* B2 NiMn (Pm-3m, cubic): vdW-DF-cx density of states within about 0.4 eV of the Fermi energy 0.762 states/eV per atom, spin polarization around the Fermi energy -45.42 %, maximum atom-resolved spin moment 3.563 μ_B
* Sc4RuRh2Sn (R-3m), neutral Sn-on-Sc antisite (14-fold site), 32-atom cell, from the pure elements: GGA-PBEsol E_form 0.49 eV
* Y2Pt4CuGe3 (P-4m2, tetragonal), neutral native platinum interstitial, 30-atom cell, from the pure elements: r²SCAN E_form 0.97 eV
* MgIrP (P21/c), Pt substituting for Ir, 1 in 8: r²SCAN unit cell dimension a 5.335 angstrom, length of lattice vector b 5.174 angstrom, c-axis lattice parameter 7.545 angstrom, ⟨d⟩ from the doped site to its 3 NNs 2.366 angstrom, atomic volume change ΔΩ/Ω0 0.451 %
* B4 magnesium selenide, bismuth replacing magnesium, 1 in 24: r2SCAN0 (remark: doubtful) calculated largest energy gap near the Fermi level 2.347 eV; vs experiment: undoped MgSe (zincblende, F-43m): band gap = 4.0 eV
* Pd25Ge9 (P-3, trigonal), gold replacing palladium (next to 3 Ge and 9 Pd), 1 in 25: r²SCAN energy of substitution 0.63 eV
* Ca2LuSbO6 (R-3, rhombohedral), (11-20) slab, 5.7 Å film: GGA-PBEsol surface energy 1.21 J/m2
* La8As3PS4 (R-3m, rhombohedral), neutral interstitial hydrogen, 32-atom cell, from the pure elements: PET-OMat-S (machine-learned potential) E_form 0.14 eV
* SrZnIn2Sn (I4mm, tetragonal): optB88-vdW (remark: doubtful: it includes the strain energy of another functional's geometry) formation energy from the elements -0.29 eV per atom
* CoCu2Al (C2/m, monoclinic), (0 1 0) slab, 4.0 Å film: HSE spin polarization around the Fermi energy -2.61 %, maximum atom-resolved spin moment 1.869 μ_B
* ordered Ag2Al0.5Ga0.5 (P321, trigonal): r2SCAN-L density of states within about 0.4 eV of the Fermi energy 0.295 states/eV per atom
* HgSnS (P3m1, trigonal), (11-20) slab, 3.9 Å film: HSE12 calculated Eg^dir 2.103 eV